With r²SCAN, we obtain for a He$_{i}$ center in GePtZr (Pnma) a change in the cell's net magnetic moment due to a single helium interstitial of 0.00 Bohr magnetons. With r²SCAN, we obtain for a He$_{i}$ center in CIrY$_{3}$ (Cmcm) a change in the cell's net magnetic moment due to a single helium interstitial of -0.40 Bohr magnetons. With r²SCAN, we obtain for interstitial He in ZrCuAs2 (P4/nmm) a change in the cell's net magnetic moment due to a single helium interstitial of 0.00 Bohr magnetons. Calculations on a He$_{i}$ center in Al$_{3}$Ni$_{2}$Pt (Cmmm) with r²SCAN yield a change in the cell's net magnetic moment due to a single helium interstitial of 0.00 Bohr magnetons. Calculations on a He$_{i}$ center in CaN$_{10}$Ta$_{4}$Ti$_{2}$ (Cm) with r²SCAN yield a change in the cell's net magnetic moment due to a single helium interstitial of 0.00 Bohr magnetons. With r²SCAN, we obtain for a He$_{i}$ center in Na$_{2}$O$_{3}$Si (Cmc2$_{1}$) a change in the cell's net magnetic moment due to a single helium interstitial of 0.00 Bohr magnetons. Calculations on interstitial He in KHf8C2N8 (P2/m) with r²SCAN yield a change in the cell's net magnetic moment due to a single helium interstitial of 0.00 Bohr magnetons. With r²SCAN, we obtain for a He$_{i}$ center in GaGe$_{2}$Ni$_{2}$ (P-3m1) a change in the cell's net magnetic moment due to a single helium interstitial of 0.00 Bohr magnetons. With r²SCAN, we obtain for a He$_{i}$ center in Al$_{2}$F$_{6}$KO$_{6}$RbTa$_{2}$ (Cm) a change in the cell's net magnetic moment due to a single helium interstitial of 0.00 Bohr magnetons. With r²SCAN, we obtain for a He$_{i}$ center in Hf$_{5}$N$_{10}$Sc$_{2}$Ti$_{2}$ (C2/m) a change in the cell's net magnetic moment due to a single helium interstitial of 0.00 Bohr magnetons. Calculations on a He$_{i}$ center in Hf$_{4}$KN$_{9}$Nb$_{2}$ (C2/m) with revTPSS yield a change in the cell's net magnetic moment due to a single helium interstitial of 0.00 Bohr magnetons. Calculations on a He$_{i}$ center in Cu$_{2}$Ga$_{9}$Ir$_{4}$ (R3) with r²SCAN yield a change in the cell's net magnetic moment due to a single helium interstitial of 0.00 Bohr magnetons. Calculations on a He$_{i}$ center in IrNaSi$_{2}$ (Cmcm) with r²SCAN yield a change in the cell's net magnetic moment due to a single helium interstitial of 0.00 Bohr magnetons. With r²SCAN, we obtain for a He$_{i}$ center in Ca$_{2}$O$_{12}$Pd$_{5}$ (P-1) a change in the cell's net magnetic moment due to a single helium interstitial of 0.00 Bohr magnetons. Calculations on interstitial He in Zr5Ti4N10 (P-1) with r²SCAN yield a change in the cell's net magnetic moment due to a single helium interstitial of 0.00 Bohr magnetons. With r²SCAN, we obtain for interstitial He in Hf4GaGe (I422) a change in the cell's net magnetic moment due to a single helium interstitial of 0.00 Bohr magnetons.